First-principles data

With LAK on r2SCAN geometries, we obtain for a Ga atom (bonded to 4 O; to 5 O without the defect; 2.29 Å from the defect) at an O vacancy (charge +2; the missing O was bonded to 3 Ga; nearest metals Ga at 2.3 Å, Ga at 2.3 Å, Ga at 2.5 Å, Ga at 3.1 Å and Ga at 3.1 Å) in amorphous Ga2O3 (remark: such values missed their lab check; a learned potential made the glass) a ⁷¹Ga quadrupolar coupling constant C_Q of 30.2 MHz. With LAK on r2SCAN geometries, we obtain for a Ga atom (bonded to 5 O; 3.17 Å from the defect) at an O vacancy holding two H (charge 0; as two H on metals; the missing O was bonded to 1 In and 2 Ga; nearest metals Ga at 1.6 Å, Ga at 2.1 Å, In at 2.4 Å, Ga at 3.2 Å and Ga at 3.6 Å) in amorphous In-Ga oxide (In:Ga = 1:5) (remark: such values missed their lab check; a learned potential made the glass) a ⁷¹Ga quadrupolar coupling constant C_Q of -12.6 MHz.